According to r²SCAN, Mn substituting for Fe in ScCoFeSi2 (space group I-4m2) (1 in 5) has a ΔE_sub of -0.13 eV.
According to r2SCAN+rVV10, Pb_Sr (10-fold site) in palmierite-type strontium orthovanadate (1 in 6) has a ΔE_sub of 4.64 eV.
According to r2SCAN+rVV10, C substituting for O (next to 4 La) in La2Zr2O7 (space group Fd-3m) (1 in 28) has a ΔE_sub of 10.07 eV.
At the PBEsol level, Mg_Mn in TiMn2 (space group Fd-3m) (1 in 16) shows a ΔE_sub of 2.01 eV.